DFT (PBEsol) run on Al2 Mg1 O4 in #141, Cr substituting for Al, 1 out of 8 finished: substitution energy E_sub = 2.89 eV
vdW-DF3-opt1 run on Au3 Pt12 V1 in #123 finished: average DOS within approximately ±0.4 eV of the Fermi level = 1.104 states/eV per atom
DFT (LDA) run on AuCu4 in I4/m finished: average DOS within approximately ±0.2 eV of the Fermi level = 0.284 states/eV per atom
vdW-DF3-opt1 run on Al2 Hf1 N6 Ti7 in #156 finished: formation energy from the elements = -1.68 eV atom⁻¹
PBEsol+DMFT run on NiAlS2 in I-42d finished: largest long-lived d-shell local moment in the paramagnetic state = 0.927 μ_B, largest instantaneous d-electron local moment = 1.038 μ_B
DFT (PBEsol) run on Se2 Te1 Zn3 in #119, As substituting for Se, 1 out of 10 finished: substitution energy E_sub = 1.82 eV
TM run on TaMo2B2 in P4/mbm finished: average DOS within approximately ±0.4 eV of the Fermi level = 0.462 states/eV per atom
hybrid DFT (HSE06) run on In7GaPAs7 in P1 finished: calculated widest DOS gap near the Fermi level E_F = 0.529 eV, calculated E_gap (HOMO-LUMO) = 0.529 eV
hybrid DFT (HSE06) run on Ba1 Cu2 Ni1(11-20) in #160, slab thickness = 6.3 Å finished: calculated E_g = 0.00 eV
HSE12 run on Bi1 Ga1 O3 in #8 finished: calculated widest DOS gap near the Fermi level E_F = 3.681 eV, calculated E_gap (HOMO-LUMO) = 3.681 eV
vdW-DF-C09 run on Sr4In3AuN4 in I4mm finished: calculated E_g = 0.00 eV
rVV10 run on W2N3 in P63/mmc, sheet, 1 layer finished: electron work function = 7.08 eV
DFT (r2SCAN) run on Co5 Fe6 Pt1 in #164, Ru substituting for Fe (next to 8 Co and 6 Fe), 1 out of 18 finished: lattice parameter along the a axis = 4.080 Å, length of lattice vector c = 10.01 Å, avg. dopant–NN distance (14 neighbors) = 2.668 Å, relative change in mean atomic volume = 0.681 %
DFT (PBEsol) run on Pd8AuZn2 in C2/m, (001) surface, 17.8 Å film finished: surface formation energy = 1.88 J/m²
HISS run on Ge3 La1 Ru1 in #107, As substituting for Ge (5-fold site), 1 out of 15 finished: average DOS within approximately ±0.4 eV of the Fermi level = 0.287 states/eV per atom
DFT (LDA) run on Ag7PdAl in Imm2 (remark: doubtful: it includes the strain energy of another functional's geometry) finished: ΔE_mix vs. I4/mmm Pd8Al and I4/mmm Ag8Al = -13.64 meV per atom
GW (G₀W₀@PBEsol) run on F2 Mg1, slab model of the (110) surface, ~10 Å thick, outermost F replaced by H (remark: doubtful) finished: calculated minimum vertical band gap = 8.815 eV
hybrid DFT (HSE06) run on Ir1 Nb1(0 0 1) in #51, slab thickness = 14.5 Å finished: calculated E_g = 0.00 eV [expt.: bulk Ir1 Nb1 (phase not stated): band gap 0 eV (a metal, no gap)]
DFT (PBEsol) run on Ta3NbFe12 in Im-3m finished: ρ_calc = 11.38 g/cm³, mean nearest-neighbor separation = 2.562 Å, lattice parameter along the a axis = 7.251 Å, average distance from Nb to its 12 nearest neighbors = 2.562 Å, average distance from Ta to its 12 nearest neighbors = 2.564 Å
SevenNet-l3i5 (machine-learned potential) run on Gd1 La2 O3 in #164 finished: cell volume per atom = 16.5 Å³ per atom
DFT (r2SCAN) run on Mo1 O3 in #1, neutral vacancy on the O sublattice (site 12 of 12), Mo-rich environment, 32 atoms per supercell (remark: doubtful: it includes the strain energy of another functional's geometry) finished: energy of formation = 0.08 eV
r²SCANh run on Mg2 O3 V1 in #71 finished: calculated widest DOS gap near the Fermi level E_F = 3.188 eV, calculated E_gap (HOMO-LUMO) = 3.188 eV, largest atomic spin magnetic moment = 2.331 μ_B
DFT (PBEsol) run on elpasolite Cs2NaBiF6, neutral vacancy on the F sublattice, 30-atom supercell, referenced to the pure elements finished: energy of formation = 5.08 eV
hybrid DFT (HSE06) run on Au3 Ni4(1 0 0) in #139, slab thickness = 5.5 Å (remark: doubtful: the cells may be in different spin or electronic states, so their differences needn't come from the stated change) finished: total magnetic moment per atom = 0.55 μ_B/atom
DFT (r2SCAN) run on Al4 Cu1 Mo1 in #123 finished: average DOS within approximately ±0.2 eV of the Fermi level = 0.446 states/eV per atom
HISS run on Cr2CoB2 in P4/mbm, (101) surface, 6.5 Å film (remark: doubtful: it includes the strain energy of another functional's geometry) finished: surface formation energy = 2.88 J/m²
DFT (PBEsol) run on Fe4 Mn5 Ni1 Pd2 Pt4 in #10 (remark: not the ground state) finished: average DOS within approximately ±0.4 eV of the Fermi level = 1.193 states/eV per atom, spin polarization near E_F = -10.25 %, highest Γ-point phonon frequency of the simulation cell = 277.5 cm-1, largest atomic spin magnetic moment = 3.486 μ_B, ΔE_mix vs. C2/m Fe2Pt2PdNi3 and C2/m Fe2Pt2PdMn3 = -31.86 meV per atom
PET-OMat-S (machine-learned potential) run on Ag1 Mg1 Sr2 in #225, Pb substituting for Mg, 1 out of 8 finished: substitution energy E_sub = -1.38 eV
BEEF-vdW run on In1 Rh4 Se8(0 0 1) in #216, slab thickness = 5.3 Å finished: electron work function = 5.16 eV
DFT (r2SCAN) run on In3 Zn3 Zr2 in #47 finished: lattice parameter along the a axis = 4.247 Å, b = 4.252 Å, length of lattice vector c = 8.425 Å
r²SCAN+rVV10 run on B2 La2 N3 Ni2 Y1 in #139 finished: calculated E_g = 0.00 eV
DFT (r2SCAN) run on Ge2 Pt1 Ti2 in #127 finished: formation energy from the elements = -0.70 eV atom⁻¹